DFT results

1. M'-TaYO4 (P2/c, No. 13), V_O[0] center, under oxygen-rich conditions: DFT (r2SCAN) energy of formation 6.34 eV
2. AgCuZnGeTe4 (I-4), neutral Ag vacancy, Ag-rich: r2SCAN+rVV10 energy of formation 0.28 eV
3. GaTi8N4 (I4/m), neutral N vacancy, N-rich: DFT (r2SCAN) energy of formation 4.39 eV
4. Ti2BaNa4Si10B2O30 (P-1, No. 2), V_O[0] center, under oxygen-rich conditions: DFT (r2SCAN) energy of formation 5.28 eV
5. monoclinic Nb6C5, V_C[0] center, under carbon-rich conditions: DFT (r2SCAN) energy of formation 1.21 eV
6. AlInSe3 (P61, No. 169), V_Al[0] center, under aluminum-rich conditions: DFT (r2SCAN) energy of formation 4.45 eV
7. CuYTe2 (P2/m, No. 10), V_Cu[0] center, under copper-rich conditions: DFT (r2SCAN) energy of formation -0.09 eV
8. spinel Rh2CoO4, V_O[0] center, under oxygen-rich conditions: DFT (r2SCAN) energy of formation 3.37 eV
9. FeBiBa2S5 (Pnma, No. 62), V_Bi[0] center, under bismuth-rich conditions: r2SCAN+rVV10 energy of formation 2.81 eV
10. Zn2Rh3Ti (Cmmm, No. 65), V_Zn[0] center, under zinc-rich conditions: DFT (r2SCAN) energy of formation 2.61 eV
11. CdRu2Tm3 (P4/mmm, No. 123), V_Tm[0] center, under thulium-rich conditions: DFT (r2SCAN) energy of formation 3.43 eV
12. Rb2Ge2S5 (C2/c, No. 15), V_S[0] center, under sulfur-rich conditions: r2SCAN+rVV10 energy of formation 1.17 eV